Relaxed structures from a DFT study of Nb at the coincidence interface of Ru(0001) with Ti-terminated TiN(111)

They can include metastable forms and reference structures, such as a clean host or a free molecule. Learned potentials proposed many of the starting structures, and made any amorphous part.

A periodic cell (N39NbRu95Ti52), relaxed in r2SCAN with the first 42 atoms held:
187
Lattice="10.8172 0 0 -5.4086 9.368 0 5.4086 -3.1227 22.3658" pbc="T T T"
N 11.245 -1.65 18.346
N 12.058 1.209 18.323
N 4.123 1.935 18.346
N 9.988 3.342 18.346
N 8.332 -2.351 18.398
N 14.12 -0.964 18.357
N 6.186 -0.238 18.398
N 9.146 0.509 18.357
N 7.038 2.648 18.37
N 2.091 4.081 18.357
N 4.997 4.837 18.37
N 7.913 5.509 18.37
N 0.021 6.216 18.398
Ti 4.906 -1.505 19.528
Ti 7.875 -0.608 19.528
Ti 10.822 0.037 19.503
Ti 2.873 0.724 19.503
Ti 5.772 1.468 19.542
Ti 11.661 2.865 19.503
Ti 6.649 4.332 19.535
Ti 9.567 5.004 19.542
Ti 1.758 5.74 19.528
Ti 4.608 6.523 19.542
Ti 12.869 -2.195 19.551
Ti 8.705 2.208 19.551
Ti 3.782 3.613 19.551
Ru 5.323 3.512 21.736
Ru 8.022 3.593 21.736
Ru 6.603 5.89 21.736
Ru 10.685 -1.152 21.754
Ru 13.416 -1.059 21.762
Ru 3.972 1.2 21.754
Ru 6.758 1.179 21.762
Ru 9.415 1.167 21.762
Ru 12.058 1.209 21.77
Ru 2.526 3.518 21.762
Ru 10.7 3.578 21.754
Ru 3.865 5.813 21.762
Ru 9.325 6.002 21.762
Ru 8.022 -1.197 21.864
Ru 5.342 -1.083 21.864
Ru 1.175 5.907 21.864
Ru 5.275 0.406 1.528
Ru 7.973 0.435 1.527
Ru 3.95 2.762 1.549
Ru 6.636 2.769 1.523
Ru 9.356 2.783 1.55
Ru -0.084 5.107 1.527
Ru 2.609 5.133 1.527
Ru 5.298 5.124 1.523
Ru 8.006 5.105 1.524
Ru -1.459 7.429 1.527
Ru 1.238 7.456 1.503
Ru 3.932 7.484 1.529
Ru 2.587 0.401 1.584
Ru 10.682 0.447 1.585
Ru 1.264 2.782 1.585
Ru 6.635 7.454 1.55
Ru 6.64 -0.359 3.644
Ru 5.293 1.98 3.635
Ru 7.998 1.993 3.631
Ru -1.46 4.339 3.635
Ru 3.943 4.33 3.631
Ru -2.823 6.674 3.632
Ru -0.107 6.674 3.644
Ru 2.585 6.683 3.643
Ru 5.284 6.679 3.635
Ru 1.227 -0.361 3.672
Ru 3.949 -0.372 3.651
Ru 9.328 -0.349 3.65
Ru -0.12 2.003 3.671
Ru 2.602 1.987 3.671
Ru 1.249 4.35 3.651
Ru 6.645 4.332 3.661
Ru 2.588 0.418 5.793
Ru 5.294 0.427 5.816
Ru 7.987 0.439 5.814
Ru 10.685 0.434 5.793
Ru 1.243 2.782 5.791
Ru 3.964 2.773 5.814
Ru 6.646 2.761 5.798
Ru 9.332 2.796 5.814
Ru -0.119 5.121 5.814
Ru 2.596 5.116 5.813
Ru 5.278 5.116 5.798
Ru 8.001 5.125 5.798
Ru -1.476 7.447 5.814
Ru 6.629 7.433 5.814
Ru 1.234 7.457 5.823
Ru 3.932 7.454 5.816
Ru 3.933 -0.363 7.915
Ru 12.022 -0.363 7.882
Ru 6.651 -0.342 7.944
Ru 9.334 -0.343 7.916
Ru 2.607 1.976 7.88
Ru 5.295 1.969 7.933
Ru 8.028 1.991 7.931
Ru 10.698 2.021 7.88
Ru 1.244 4.34 7.912
Ru 3.917 4.304 7.93
Ru 9.363 4.353 7.932
Ru -0.133 6.683 7.942
Ru 2.585 6.662 7.943
Ru 5.264 6.681 7.934
Ru 7.975 6.709 7.933
Nb 6.642 4.334 8.033
Ru 2.536 0.388 9.966
Ru 10.673 0.494 9.967
Ru 1.29 2.762 9.96
Ru 5.278 0.355 10.072
Ru 8.011 0.441 10.082
Ru 3.963 2.672 10.073
Ru 9.418 2.854 10.075
Ru -0.05 5.15 10.072
Ru 2.579 5.089 10.081
Ru -1.494 7.475 10.084
Ru 1.231 7.459 10.06
Ru 3.87 7.501 10.075
Ru 6.535 7.482 10.076
Ru 6.67 2.737 10.158
Ru 5.239 5.104 10.156
Ru 8.01 5.163 10.157
Ti 5.018 -1.43 12.332
Ti 7.892 -0.743 12.332
Ti 10.836 -0.096 12.306
Ti 2.99 0.793 12.305
Ti 5.848 1.492 12.29
Ti 8.7 2.139 12.305
Ti 0.732 2.923 12.306
Ti 3.735 3.655 12.308
Ti 6.653 4.332 12.285
Ti 9.514 5.052 12.291
Ti 1.641 5.796 12.332
Ti 4.598 6.45 12.29
Ti 7.526 7.199 12.307
N 12.523 -0.467 13.439
N 10.382 1.645 13.438
N 2.464 2.442 13.437
N 9.565 -1.214 13.481
N 4.592 0.257 13.482
N 7.467 0.944 13.494
N 5.388 3.152 13.476
N 8.304 3.824 13.475
N 0.393 4.581 13.48
N 3.312 5.319 13.493
N 6.263 6.015 13.476
N -1.64 6.728 13.494
N 1.244 7.454 13.513
Ti 12.061 1.208 14.634
Ti 11.237 -1.671 14.676
Ti 3.329 -0.955 14.669
Ti 6.227 -0.236 14.683
Ti 9.146 0.484 14.669
Ti 4.148 1.935 14.676
Ti 7.052 2.64 14.681
Ti 9.977 3.36 14.675
Ti 2.073 4.095 14.668
Ti 4.986 4.829 14.682
Ti 7.914 5.524 14.681
Ti 0.002 6.245 14.683
Ti 2.91 6.983 14.684
N 12.902 -2.158 15.914
N 4.987 -1.438 15.938
N 7.895 -0.712 15.938
N 10.816 0.007 15.902
N 2.905 0.731 15.901
N 5.808 1.452 15.925
N 8.722 2.162 15.914
N 11.641 2.887 15.901
N 3.736 3.621 15.914
N 6.651 4.331 15.92
N 9.566 5.041 15.925
N 1.661 5.774 15.938
N 4.579 6.5 15.926
Ti 6.65 -1.914 17.199
Ti 9.564 -1.19 17.169
Ti 12.486 -0.469 17.153
Ti 4.565 0.247 17.169
Ti 7.471 0.97 17.165
Ti 10.392 1.677 17.153
Ti 2.481 2.419 17.154
Ti 5.386 3.139 17.159
Ti 8.316 3.831 17.158
Ti 0.412 4.568 17.17
Ti 3.329 5.302 17.165
Ti 6.251 6.022 17.159
Ti 9.151 6.722 17.166

A periodic cell (N39NbRu95Ti52), relaxed in r2SCAN with the first 42 atoms held:
187
Lattice="10.8172 0 0 -5.4086 9.368 0 5.4086 -3.1227 22.3658" pbc="T T T"
N 11.245 -1.65 18.346
N 12.058 1.209 18.323
N 4.123 1.935 18.346
N 9.988 3.342 18.346
N 8.332 -2.351 18.398
N 14.12 -0.964 18.357
N 6.186 -0.238 18.398
N 9.146 0.509 18.357
N 7.038 2.648 18.37
N 2.091 4.081 18.357
N 4.997 4.837 18.37
N 7.913 5.509 18.37
N 0.021 6.216 18.398
Ti 4.906 -1.505 19.528
Ti 7.875 -0.608 19.528
Ti 10.822 0.037 19.503
Ti 2.873 0.724 19.503
Ti 5.772 1.468 19.542
Ti 11.661 2.865 19.503
Ti 6.649 4.332 19.535
Ti 9.567 5.004 19.542
Ti 1.758 5.74 19.528
Ti 4.608 6.523 19.542
Ti 12.869 -2.195 19.551
Ti 8.705 2.208 19.551
Ti 3.782 3.613 19.551
Ru 5.323 3.512 21.736
Ru 8.022 3.593 21.736
Ru 6.603 5.89 21.736
Ru 10.685 -1.152 21.754
Ru 13.416 -1.059 21.762
Ru 3.972 1.2 21.754
Ru 6.758 1.179 21.762
Ru 9.415 1.167 21.762
Ru 12.058 1.209 21.77
Ru 2.526 3.518 21.762
Ru 10.7 3.578 21.754
Ru 3.865 5.813 21.762
Ru 9.325 6.002 21.762
Ru 8.022 -1.197 21.864
Ru 5.342 -1.083 21.864
Ru 1.175 5.907 21.864
Ru 5.275 0.407 1.531
Ru 7.971 0.438 1.527
Ru 3.948 2.762 1.546
Ru 6.635 2.765 1.517
Ru -0.086 5.107 1.532
Ru 2.61 5.132 1.533
Ru 5.295 5.128 1.523
Ru 8.007 5.106 1.523
Ru -1.459 7.427 1.527
Ru 1.235 7.456 1.5
Ru 3.934 7.481 1.534
Ru 2.587 0.402 1.581
Ru 10.681 0.447 1.587
Ru 1.262 2.783 1.585
Ru 9.355 2.783 1.55
Ru 6.632 7.454 1.552
Ru 6.635 -0.356 3.644
Ru 9.328 -0.342 3.642
Ru 5.296 1.978 3.643
Ru 7.988 1.993 3.641
Ru -1.465 4.343 3.647
Ru 3.939 4.336 3.634
Ru 6.65 4.331 3.631
Ru -2.819 6.661 3.632
Ru -0.11 6.673 3.644
Ru 2.58 6.677 3.633
Ru 1.22 -0.354 3.66
Ru 3.948 -0.371 3.651
Ru -0.122 2.002 3.673
Ru 2.599 1.987 3.67
Ru 1.248 4.349 3.656
Ru 5.279 6.673 3.665
Ru 2.584 0.417 5.786
Ru 5.291 0.427 5.821
Ru 7.984 0.441 5.814
Ru 10.68 0.427 5.797
Ru 1.239 2.78 5.793
Ru 3.954 2.77 5.81
Ru 6.644 2.779 5.815
Ru 9.333 2.792 5.81
Ru -0.123 5.122 5.819
Ru 2.599 5.119 5.821
Ru 5.288 5.093 5.802
Ru 7.976 5.121 5.822
Ru -1.481 7.445 5.813
Ru 1.229 7.455 5.818
Ru 3.914 7.463 5.798
Ru 6.642 7.451 5.791
Ru 3.92 -0.363 7.914
Ru 6.643 -0.348 7.94
Ru 9.329 -0.319 7.925
Ru 12.023 -0.335 7.882
Ru 2.601 1.968 7.88
Ru 5.307 1.985 7.933
Ru 8.004 2.012 7.929
Ru 10.693 2.016 7.882
Ru 1.239 4.336 7.914
Ru 3.919 4.283 7.933
Ru 9.33 4.361 7.934
Ru -0.137 6.687 7.942
Ru 2.552 6.659 7.947
Ru 7.98 6.675 7.934
Ru 6.654 4.312 7.963
Nb 5.257 6.649 8
Ru 2.529 0.383 9.972
Ru 10.659 0.493 9.987
Ru 1.287 2.762 9.962
Ru 5.266 0.357 10.066
Ru 7.986 0.458 10.07
Ru 3.954 2.652 10.073
Ru 6.678 2.763 10.102
Ru 9.422 2.855 10.07
Ru -0.059 5.147 10.067
Ru 2.587 5.087 10.079
Ru 7.951 5.15 10.099
Ru -1.51 7.465 10.086
Ru 1.208 7.464 10.064
Ru 3.828 7.532 10.147
Ru 6.518 7.481 10.13
Ru 5.268 5.023 10.155
Ti 5.022 -1.433 12.332
Ti 7.898 -0.748 12.335
Ti 10.839 -0.096 12.323
Ti 2.995 0.797 12.308
Ti 5.846 1.488 12.286
Ti 8.698 2.139 12.293
Ti 0.731 2.922 12.305
Ti 3.74 3.659 12.3
Ti 6.656 4.33 12.315
Ti 9.524 5.049 12.285
Ti 1.649 5.8 12.33
Ti 4.617 6.453 12.279
Ti 7.533 7.203 12.295
N 12.528 -0.467 13.444
N 10.381 1.646 13.439
N 2.466 2.445 13.437
N 9.57 -1.215 13.49
N 4.596 0.255 13.481
N 7.47 0.943 13.491
N 5.391 3.151 13.47
N 8.308 3.825 13.469
N 0.395 4.581 13.476
N 3.319 5.32 13.491
N 6.273 6.013 13.479
N -1.638 6.726 13.494
N 1.249 7.454 13.513
Ti 12.065 1.208 14.636
Ti 11.243 -1.676 14.68
Ti 3.332 -0.953 14.668
Ti 6.228 -0.238 14.682
Ti 9.148 0.486 14.672
Ti 4.154 1.939 14.672
Ti 7.053 2.637 14.679
Ti 9.975 3.358 14.671
Ti 2.072 4.092 14.667
Ti 4.989 4.827 14.685
Ti 7.926 5.521 14.683
Ti 0.009 6.243 14.683
Ti 2.914 6.984 14.686
N 12.906 -2.159 15.915
N 4.99 -1.438 15.937
N 7.897 -0.712 15.938
N 10.817 0.007 15.902
N 2.908 0.732 15.901
N 5.81 1.452 15.925
N 8.724 2.163 15.913
N 11.642 2.888 15.9
N 3.737 3.621 15.913
N 6.653 4.331 15.92
N 9.569 5.04 15.925
N 1.663 5.774 15.937
N 4.582 6.5 15.927
Ti 6.651 -1.914 17.201
Ti 9.565 -1.189 17.169
Ti 12.486 -0.469 17.154
Ti 4.565 0.247 17.169
Ti 7.472 0.969 17.163
Ti 10.393 1.678 17.153
Ti 2.483 2.419 17.154
Ti 5.386 3.138 17.16
Ti 8.316 3.831 17.159
Ti 0.412 4.568 17.169
Ti 3.329 5.301 17.164
Ti 6.251 6.022 17.159
Ti 9.152 6.723 17.165

A periodic cell (N39NbRu95Ti52), relaxed in r2SCAN with the first 42 atoms held:
187
Lattice="10.8172 0 0 -5.4086 9.368 0 5.4086 -3.1227 22.3658" pbc="T T T"
N 11.245 -1.65 18.346
N 12.058 1.209 18.323
N 4.123 1.935 18.346
N 9.988 3.342 18.346
N 8.332 -2.351 18.398
N 14.12 -0.964 18.357
N 6.186 -0.238 18.398
N 9.146 0.509 18.357
N 7.038 2.648 18.37
N 2.091 4.081 18.357
N 4.997 4.837 18.37
N 7.913 5.509 18.37
N 0.021 6.216 18.398
Ti 4.906 -1.505 19.528
Ti 7.875 -0.608 19.528
Ti 10.822 0.037 19.503
Ti 2.873 0.724 19.503
Ti 5.772 1.468 19.542
Ti 11.661 2.865 19.503
Ti 6.649 4.332 19.535
Ti 9.567 5.004 19.542
Ti 1.758 5.74 19.528
Ti 4.608 6.523 19.542
Ti 12.869 -2.195 19.551
Ti 8.705 2.208 19.551
Ti 3.782 3.613 19.551
Ru 5.323 3.512 21.736
Ru 8.022 3.593 21.736
Ru 6.603 5.89 21.736
Ru 10.685 -1.152 21.754
Ru 13.416 -1.059 21.762
Ru 3.972 1.2 21.754
Ru 6.758 1.179 21.762
Ru 9.415 1.167 21.762
Ru 12.058 1.209 21.77
Ru 2.526 3.518 21.762
Ru 10.7 3.578 21.754
Ru 3.865 5.813 21.762
Ru 9.325 6.002 21.762
Ru 8.022 -1.197 21.864
Ru 5.342 -1.083 21.864
Ru 1.175 5.907 21.864
Ru 5.278 0.409 1.533
Ru 7.975 0.441 1.532
Ru 3.95 2.764 1.546
Ru 6.64 2.768 1.523
Ru -0.082 5.109 1.527
Ru 2.612 5.133 1.529
Ru 5.297 5.127 1.518
Ru 8.01 5.107 1.522
Ru -1.458 7.43 1.532
Ru 1.238 7.454 1.499
Ru 3.935 7.483 1.527
Ru 2.589 0.402 1.584
Ru 10.684 0.447 1.586
Ru 1.267 2.784 1.581
Ru 9.354 2.783 1.552
Ru 6.638 7.456 1.55
Ru 6.636 -0.356 3.631
Ru 9.338 -0.346 3.638
Ru 5.3 1.976 3.635
Ru 3.949 4.34 3.642
Ru 6.653 4.34 3.632
Ru -1.462 4.353 3.634
Ru -2.817 6.67 3.645
Ru -0.104 6.675 3.644
Ru 2.59 6.682 3.643
Ru 5.285 6.677 3.644
Ru 1.23 -0.357 3.674
Ru 3.953 -0.368 3.655
Ru -0.112 2 3.66
Ru 2.604 1.989 3.67
Ru 7.994 1.996 3.662
Ru 1.255 4.354 3.652
Ru 2.595 0.423 5.792
Ru 5.308 0.435 5.823
Ru 7.993 0.424 5.797
Ru 10.684 0.443 5.796
Ru 1.248 2.785 5.787
Ru 3.965 2.773 5.807
Ru 6.638 2.79 5.798
Ru 9.357 2.805 5.793
Ru -0.115 5.126 5.817
Ru 2.603 5.119 5.817
Ru 5.3 5.113 5.814
Ru 7.994 5.113 5.822
Ru -1.471 7.449 5.818
Ru 6.635 7.443 5.81
Ru 1.238 7.461 5.816
Ru 3.939 7.457 5.813
Ru 3.942 -0.354 7.914
Ru 6.642 -0.356 7.942
Ru 9.367 -0.36 7.919
Ru 12.031 -0.353 7.88
Ru 2.615 1.986 7.877
Ru 5.295 1.983 7.934
Ru 10.734 2.017 7.884
Ru 1.248 4.343 7.914
Ru 3.956 4.314 7.929
Ru 9.352 4.39 7.942
Ru -0.118 6.689 7.942
Ru 2.592 6.674 7.94
Ru 5.275 6.66 7.934
Ru 7.973 6.686 7.936
Nb 8.023 2.006 7.994
Ru 6.641 4.365 7.961
Ru 2.547 0.395 9.963
Ru 10.687 0.515 9.977
Ru 1.319 2.778 9.967
Ru 5.295 0.372 10.074
Ru 8.018 0.448 10.147
Ru 3.971 2.674 10.077
Ru 6.687 2.798 10.144
Ru 9.491 2.9 10.133
Ru 2.603 5.102 10.072
Ru 5.273 5.088 10.098
Ru -0.031 5.171 10.077
Ru 7.976 5.154 10.097
Ru -1.492 7.481 10.078
Ru 1.247 7.463 10.066
Ru 3.887 7.495 10.072
Ru 6.542 7.499 10.067
Ti 5.016 -1.439 12.33
Ti 7.884 -0.749 12.329
Ti 10.821 -0.099 12.308
Ti 2.983 0.789 12.307
Ti 5.839 1.476 12.304
Ti 8.681 2.133 12.288
Ti 0.722 2.913 12.313
Ti 3.73 3.657 12.295
Ti 6.647 4.325 12.307
Ti 9.518 5.049 12.294
Ti 1.634 5.792 12.334
Ti 4.593 6.452 12.287
Ti 7.524 7.192 12.291
N 12.517 -0.472 13.434
N 10.371 1.641 13.443
N 2.46 2.439 13.437
N 9.558 -1.218 13.483
N 4.587 0.252 13.481
N 7.459 0.942 13.506
N 5.384 3.15 13.47
N 8.299 3.824 13.473
N 0.389 4.574 13.48
N 3.308 5.316 13.492
N 6.259 6.011 13.467
N -1.644 6.725 13.49
N 1.242 7.45 13.517
Ti 12.057 1.203 14.637
Ti 11.237 -1.677 14.673
Ti 3.327 -0.956 14.666
Ti 6.219 -0.244 14.687
Ti 9.141 0.478 14.672
Ti 4.145 1.937 14.672
Ti 7.045 2.639 14.687
Ti 9.968 3.356 14.674
Ti 2.067 4.091 14.667
Ti 4.982 4.826 14.679
Ti 7.91 5.526 14.681
Ti -0.001 6.237 14.685
Ti 2.907 6.978 14.685
N 12.899 -2.159 15.913
N 4.984 -1.441 15.938
N 7.892 -0.715 15.94
N 10.813 0.004 15.9
N 2.904 0.729 15.9
N 5.804 1.45 15.926
N 8.719 2.16 15.915
N 11.638 2.885 15.899
N 3.734 3.62 15.913
N 6.648 4.33 15.92
N 9.563 5.038 15.925
N 1.659 5.772 15.938
N 4.578 6.499 15.925
Ti 6.65 -1.914 17.2
Ti 9.563 -1.19 17.169
Ti 12.484 -0.472 17.152
Ti 4.562 0.246 17.171
Ti 7.47 0.969 17.165
Ti 10.391 1.678 17.153
Ti 2.481 2.418 17.153
Ti 5.384 3.138 17.161
Ti 8.315 3.832 17.158
Ti 0.412 4.567 17.171
Ti 3.328 5.301 17.164
Ti 6.249 6.021 17.158
Ti 9.151 6.722 17.164

A periodic cell (N39NbRu95Ti52), relaxed in r2SCAN with the first 42 atoms held:
187
Lattice="10.8172 0 0 -5.4086 9.368 0 5.4086 -3.1227 22.3658" pbc="T T T"
N 11.245 -1.65 18.346
N 12.058 1.209 18.323
N 4.123 1.935 18.346
N 9.988 3.342 18.346
N 8.332 -2.351 18.398
N 14.12 -0.964 18.357
N 6.186 -0.238 18.398
N 9.146 0.509 18.357
N 7.038 2.648 18.37
N 2.091 4.081 18.357
N 4.997 4.837 18.37
N 7.913 5.509 18.37
N 0.021 6.216 18.398
Ti 4.906 -1.505 19.528
Ti 7.875 -0.608 19.528
Ti 10.822 0.037 19.503
Ti 2.873 0.724 19.503
Ti 5.772 1.468 19.542
Ti 11.661 2.865 19.503
Ti 6.649 4.332 19.535
Ti 9.567 5.004 19.542
Ti 1.758 5.74 19.528
Ti 4.608 6.523 19.542
Ti 12.869 -2.195 19.551
Ti 8.705 2.208 19.551
Ti 3.782 3.613 19.551
Ru 5.323 3.512 21.736
Ru 8.022 3.593 21.736
Ru 6.603 5.89 21.736
Ru 10.685 -1.152 21.754
Ru 13.416 -1.059 21.762
Ru 3.972 1.2 21.754
Ru 6.758 1.179 21.762
Ru 9.415 1.167 21.762
Ru 12.058 1.209 21.77
Ru 2.526 3.518 21.762
Ru 10.7 3.578 21.754
Ru 3.865 5.813 21.762
Ru 9.325 6.002 21.762
Ru 8.022 -1.197 21.864
Ru 5.342 -1.083 21.864
Ru 1.175 5.907 21.864
Ru 5.276 0.412 1.534
Ru 7.974 0.442 1.527
Ru 3.95 2.767 1.55
Ru 6.636 2.77 1.522
Ru 9.354 2.786 1.547
Ru -0.084 5.113 1.534
Ru 2.609 5.136 1.534
Ru 5.296 5.129 1.522
Ru 8.007 5.109 1.523
Ru -1.458 7.43 1.533
Ru 1.235 7.459 1.505
Ru 3.934 7.487 1.528
Ru 6.633 7.458 1.547
Ru 2.586 0.406 1.581
Ru 10.681 0.45 1.583
Ru 1.265 2.785 1.581
Ru 3.951 -0.358 3.643
Ru 6.637 -0.344 3.634
Ru 9.33 -0.34 3.65
Ru 5.299 1.987 3.646
Ru 7.991 2.001 3.642
Ru 3.947 4.344 3.644
Ru 6.645 4.34 3.644
Ru -1.47 4.351 3.636
Ru 1.256 4.357 3.643
Ru -2.826 6.668 3.635
Ru 2.59 6.684 3.634
Ru 5.281 6.683 3.645
Ru 1.225 -0.352 3.67
Ru -0.119 2.008 3.669
Ru 2.601 1.994 3.671
Ru -0.109 6.681 3.664
Ru 2.586 0.432 5.79
Ru 5.295 0.431 5.822
Ru 10.685 0.446 5.793
Ru 7.985 0.452 5.817
Ru 1.242 2.794 5.786
Ru 3.959 2.781 5.81
Ru 6.647 2.791 5.818
Ru 9.337 2.802 5.807
Ru -0.119 5.119 5.799
Ru 2.593 5.13 5.819
Ru 5.293 5.119 5.818
Ru 7.992 5.13 5.821
Ru 6.629 7.449 5.809
Ru -1.489 7.466 5.799
Ru 1.249 7.475 5.793
Ru 3.932 7.463 5.818
Ru 3.918 -0.318 7.915
Ru 9.335 -0.329 7.913
Ru 12.023 -0.348 7.878
Ru 2.599 1.995 7.876
Ru 5.312 1.997 7.932
Ru 8.013 2.027 7.933
Ru 10.698 2.037 7.878
Ru 1.26 4.338 7.915
Ru 3.946 4.322 7.93
Ru 9.323 4.355 7.932
Ru 2.606 6.67 7.946
Ru 5.268 6.673 7.934
Ru 7.941 6.689 7.942
Ru 6.653 -0.308 7.951
Ru 6.642 4.348 7.962
Nb -0.136 6.707 8.009
Ru 2.513 0.416 9.966
Ru 10.67 0.515 9.968
Ru 1.289 2.783 9.964
Ru 5.268 0.362 10.071
Ru 8.011 0.468 10.079
Ru 3.961 2.68 10.067
Ru 6.681 2.789 10.096
Ru 9.428 2.871 10.077
Ru -0.04 5.136 10.141
Ru 2.588 5.114 10.086
Ru 5.268 5.082 10.097
Ru 7.973 5.168 10.095
Ru 1.273 7.503 10.128
Ru 3.879 7.525 10.068
Ru 6.528 7.507 10.076
Ru -1.579 7.514 10.151
Ti 5.033 -1.456 12.328
Ti 7.894 -0.753 12.336
Ti 10.839 -0.104 12.304
Ti 2.997 0.78 12.304
Ti 5.844 1.48 12.282
Ti 8.696 2.133 12.291
Ti 0.729 2.913 12.308
Ti 3.736 3.654 12.294
Ti 6.651 4.323 12.298
Ti 9.511 5.048 12.302
Ti 4.599 6.451 12.282
Ti 7.523 7.187 12.308
Ti 1.638 5.782 12.355
N 12.526 -0.475 13.439
N 10.38 1.638 13.438
N 2.467 2.435 13.432
N 9.566 -1.22 13.48
N 4.595 0.245 13.478
N 7.468 0.937 13.49
N 5.389 3.146 13.464
N 8.3 3.817 13.471
N 0.389 4.57 13.488
N 3.317 5.313 13.495
N 6.26 6.006 13.468
N -1.641 6.719 13.502
N 1.248 7.445 13.524
Ti 12.064 1.201 14.634
Ti 11.238 -1.679 14.675
Ti 3.333 -0.959 14.67
Ti 6.227 -0.241 14.685
Ti 9.147 0.479 14.667
Ti 4.151 1.936 14.673
Ti 7.051 2.631 14.678
Ti 9.973 3.353 14.675
Ti 2.073 4.085 14.67
Ti 4.986 4.826 14.677
Ti 7.909 5.514 14.686
Ti 0.002 6.236 14.694
Ti 2.914 6.978 14.689
N 12.903 -2.162 15.914
N 4.988 -1.441 15.94
N 7.896 -0.715 15.938
N 10.816 0.003 15.9
N 2.907 0.729 15.899
N 5.807 1.448 15.924
N 8.721 2.157 15.913
N 11.641 2.883 15.9
N 3.737 3.617 15.912
N 6.65 4.325 15.92
N 9.564 5.035 15.928
N 1.663 5.77 15.94
N 4.582 6.497 15.926
Ti 6.65 -1.915 17.201
Ti 9.564 -1.191 17.169
Ti 12.486 -0.472 17.151
Ti 4.564 0.245 17.168
Ti 7.471 0.968 17.164
Ti 10.392 1.675 17.152
Ti 2.482 2.416 17.153
Ti 5.386 3.137 17.157
Ti 8.316 3.83 17.158
Ti 0.413 4.565 17.172
Ti 3.329 5.299 17.163
Ti 6.25 6.021 17.16
Ti 9.151 6.72 17.166
